Simulation summary

According to DFT (r2SCAN), tetragonal LaCuGe [I4_1md, no. 109] has an interband ε2 (0.5 eV) of 24, an interband ε2 (0.75 eV) of 30, an interband ε2 (1 eV) of 38, an interband ε2 (1.25 eV) of 30, an interband ε2 (1.5 eV) of 17 and an interband ε2 (2 eV) of 16. At the DFT (r2SCAN) level, monoclinic LaYMn2Si2C [Cm, no. 8] shows a shear modulus of 65.8 GPa, a Young's modulus of 159 GPa, a Poisson ratio of 0.21, a density of 5.44 g/cm³, a hydrostatic bulk modulus of 89.9 GPa and a universal anisotropy index of 0.45. At the DFT (r2SCAN) level, pyrochlore Yb2Ru2O7 shows a permittivity at 633 nm (ε1) of 7.6 and a permittivity at 633 nm (ε2) of 4.6. According to DFT (r2SCAN), rhombohedral BaPt2Au [R-3m, no. 166] has a states at Fermi level with spin-orbit coupling of 0.54 per eV per atom.